DFT results

Calculations on Al-doped ZnSe (F-43m, 6.9×10²⁰ cm⁻³, 3.12% of Zn sites substituted) (regularly spaced neutral dopants, constrained to the pristine r2SCAN cell) with r²SCAN (remark: the same calculation in HSE06 missed its lab check) yield a change in the electron optical mass on including SOC (rigid bands of the undoped host filled with as many electrons) of 0.0 %.
Calculations on AlAs (F-43m) with Se on 6.25% of the As sites (1.4×10²¹ cm⁻³) (periodic array of neutral dopants, at the undoped r2SCAN lattice) with r²SCAN (remark: the same calculation in HSE06 missed its lab check) yield a change in the electron optical mass on including SOC (rigid bands of the undoped host filled with as many electrons) of 0.0 %.
With r²SCAN, we obtain for InAlP2 (P-4m2) with Se on 1.56% of the P sites (3.4×10²⁰ cm⁻³) (ordered alloy, periodic array of neutral dopants, at the undoped r2SCAN lattice) (remark: the same calculation in HSE06 missed its lab check) a change in the electron optical mass on including SOC (rigid bands of the undoped host filled with as many electrons) of 2 %.
With r²SCAN, we obtain for Cd-doped BAs (F-43m, 6.25% of B sites substituted, 2.3×10²¹ cm⁻³) (regularly spaced neutral dopants, constrained to the pristine r2SCAN cell) (remark: the same calculation in HSE06 missed its lab check) a spin-orbit correction to the optical mass of the rigid-band host at equal hole concentration of 6 %.
Calculations on Al-doped CdTe (F-43m, 9.0×10²⁰ cm⁻³, 6.25% of Cd sites substituted) (neutral dopants in a periodic supercell, undoped r2SCAN+rVV10 lattice parameters) with r²SCAN (remark: the same calculation in HSE06 missed its lab check) yield a change in the electron optical mass on including SOC (rigid bands of the undoped host filled with as many electrons) of 1 %.